{"compound": "trigonal Ba2H2O", "space_group": "P-3m1, no. 164", "method": "HSE06 hybrid DFT", "calculated band gap [eV]": 3.39}
{"compound": "LiCuP2N4", "space_group": "I-4", "method": "HSE06 hybrid DFT", "calculated band gap [eV]": 3.25}
{"compound": "trigonal U2O2Se", "space_group": "P-3m1, no. 164", "method": "HSE06 hybrid DFT", "calculated band gap [eV]": 0.25}
{"compound": "monoclinic LiCuMnS2", "space_group": "P2_1/m, no. 11", "method": "DFT (PBE)", "calculated band gap [eV]": 0.90}
{"compound": "MgPo", "space_group": "P42/mnm", "method": "HSEsol", "calculated band gap [eV]": 1.85}
{"compound": "orthorhombic Sr2ScGaO5", "space_group": "Ima2, no. 46", "method": "HSE06 hybrid DFT", "calculated band gap [eV]": 4.50}
{"compound": "TlVF6", "space_group": "R-3", "method": "HSE06 hybrid DFT", "calculated band gap [eV]": 3.08}
{"compound": "BaAuAs", "space_group": "I41md", "method": "r2SCAN meta-GGA", "calculated band gap [eV]": 0.00}
{"compound": "tetragonal NaBaSF", "space_group": "P4/nmm, no. 129", "method": "r2SCAN meta-GGA", "calculated band gap [eV]": 3.91}
{"compound": "tetragonal Tl2MnGeSe4", "space_group": "I-42m, no. 121", "method": "r²SCAN+rVV10", "calculated band gap [eV]": 0.78}
{"compound": "CoAsTe", "space_group": "P213", "method": "HSE06 hybrid DFT", "calculated band gap [eV]": 1.04}
{"compound": "trigonal CsCr3O8", "space_group": "P-3m1, no. 164", "method": "r2SCAN meta-GGA", "calculated band gap [eV]": 1.44}
{"compound": "trigonal CsBiO3", "space_group": "P-31c, no. 163", "method": "HSE06 hybrid DFT", "calculated band gap [eV]": 2.42}
{"compound": "monoclinic Mg2ScCr3O8", "space_group": "C2, no. 5", "method": "HSE06 hybrid DFT", "calculated band gap [eV]": 4.87}
{"compound": "orthorhombic RhSbSe3", "space_group": "Pnma, no. 62", "method": "HSE06 hybrid DFT", "calculated band gap [eV]": 0.95}
{"compound": "trigonal Mg5CdS6", "space_group": "P31m, no. 157", "method": "r²SCANh", "calculated band gap [eV]": 4.22}
{"compound": "rhombohedral HgNiO2", "space_group": "R-3m, no. 166", "method": "r²SCAN+U", "calculated band gap [eV]": 1.39}
{"compound": "orthorhombic LiSbSe2", "space_group": "Pnnm, no. 58", "method": "HSE06 hybrid DFT", "calculated band gap [eV]": 0.00}
{"compound": "LiBaSi2BO7", "space_group": "C2", "method": "HSE06 hybrid DFT", "calculated band gap [eV]": 7.41}
{"compound": "orthorhombic OsSi2P4", "space_group": "Cmc2_1, no. 36", "system": "start: r²SCAN", "method": "GW (G₀W₀@r²SCAN)", "calculated band gap [eV]": 1.59}
{"compound": "LiOs7Pd2", "space_group": "P-6m2", "method": "DFT (PBE)", "calculated band gap [eV]": 0.00}
{"compound": "orthorhombic NiO(OH)", "space_group": "Cmc2_1, no. 36", "method": "HSE06 hybrid DFT", "calculated band gap [eV]": 2.13, "experiment": "NiO(OH) (phase not stated): optical gap 1.75 eV (approximate, n-type, charged electrode material, optical absorption)"}
{"compound": "rhombohedral B3PO3", "space_group": "R3, no. 146", "method": "HSE06 hybrid DFT", "calculated band gap [eV]": 4.02}
{"compound": "cubic ZrIrZnAl", "space_group": "F-43m, no. 216", "method": "r²SCANh", "calculated band gap [eV]": 0.50}